Task: estimate the r²SCAN+rVV10 result for the reaction O-H* + SiMe2(nOct)(NMe2) → O-SiMe2(nOct)* + HNMe2 (SiMe2(nOct)(NMe2) = (dimethylamino)dimethyl(octyl)silane) on SiOCH, modeled as methylated amorphous SiO2 with 2.8 Si-CH3 and 1.4 OH per nm² (2.90 nm² cell) (remark: one patch of a glass that a learned potential made; the slab may have a lower form).
Answer: final-state (FS) bond length of the new Si–O bond 1.66 Å

Task: estimate the r²SCAN+rVV10 result for the etch step (*Si)2(*SiH)Si(OH) + H2O(g) + H2O(g) → (*Si)(*SiH)Si(OH)2 + *SiH + H2O(g) (H2O breaking the Si-Si back bond, with a second H2O as the proton's relay) on silicon (100)-(2×1) whose dimers each hold one OH and one hydrogen, with all OH on the same side of the row (1.18 nm² cell).
Answer: d_Si-O (new bond, product) 1.65 Å and d_Si-H (new bond, product) 1.49 Å

Task: estimate the r²SCAN+rVV10 result for the reaction O-H* + SiMe2(tBu)(NMe2) → O-SiMe2(tBu)* + HNMe2 (SiMe2(tBu)(NMe2) = (tert-butyl)(dimethylamino)dimethylsilane) on a-HfO2 (6.7 OH/nm²) (1.19 nm² cell) (remark: one patch of a glass that a learned potential made).
Answer: final-state (FS) bond length of the new Si–O bond 1.67 Å

Task: estimate the r²SCAN+rVV10 result for the reaction O-H* + O-SiMe2(NMe2)* → (O)2SiMe2* + HNMe2 (later ligand exchange; following O-H* + SiMe2(NMe2)2 → O-SiMe2(NMe2)* + HNMe2; the grafted Si is bonded to one O of the surface) on α-Al2O3(0001), hydroxylated, 15.3 bridging OH groups/nm² (1.37 nm² cell).
Answer: formed Si-O bond length in the final state (FS) 1.66 Å

Task: estimate the r²SCAN+rVV10 result for the reaction O-H* + SiMe3(NMe2) → O-SiMe3* + HNMe2 (SiMe3(NMe2) = (dimethylamino)trimethylsilane) on Ru(0001) surface covered by disordered RuO2 with 3.8 OH/nm² (Ru native-oxide model) (1.57 nm² cell) (remark: one patch of a glass that a learned potential made; other bonds change too).
Answer: final-state (FS) bond length of the new Si–O bond 1.68 Å

Task: estimate the r²SCAN+rVV10 result for the etch step (*Si)2Si(OH)2 + H2O(g) → (*Si)Si(OH)3 + *SiH (H2O breaking the Si-Si back bond; once the site has reacted with 1 H2O) on Si0.5Ge0.5(100)-(2×1):H (one H per dimer atom) (at the Si that starts bonded to O at 1.64, O at 1.65, Si at 2.36 and Si at 2.36 Å, whose 2.36 Å bond breaks, 1.22 nm² cell) (remark: one random arrangement of the alloy).
Answer: equilibrium length of the product's new Si-O bond 1.64 Å and equilibrium length of the product's new Si-H bond 1.49 Å

Q: What does r²SCAN+rVV10 give for the reaction O-H* + SiMe3(NMe2) → O-SiMe3* + HNMe2 (first ligand exchange) on hydroxylated rutile SnO2(110) (4.7 terminal OH nm⁻², 4.7 bridging OH nm⁻²) (1.29 nm² cell) (remark: sensitive to the slab's thickness)?
A: The formed Si-O bond length in the final state (FS) is 1.66 Å.